Simulation summary

| Crystal | Space group | Case | Method | Remark | Result |
|---|---|---|---|---|---|
| As$_2$STe$_2$ | P2/m, #10 | on the lattice of Sb2STe2 | rev-vdW-DF2 | doubtful: the gap is so narrow that the bands may be crossed or inverted | calculated minimum direct band gap 0.321 eV |
| Sc$_5$AgS$_8$ | F$\bar{4}$3m, #216 | - | revPBE0 | - | calculated minimum direct band gap 3.204 eV |
| RbTaCl$_6$ | R$\bar{3}$m, #166 | - | HSE06 hybrid DFT | - | calculated minimum direct band gap 4.089 eV; harmonic mean of the directional hole effective masses 2.133 m_0 |
| Pb6SSeTe4 | Cm, no. 8 | (100) biaxial strain, ε = -3% | HSE06 hybrid DFT | - | calculated minimum direct band gap 0.972 eV; energy relative to the unstrained structure 19.89 meV/atom; ⟨σ$_∥$⟩ (tension positive) -3.612 GPa |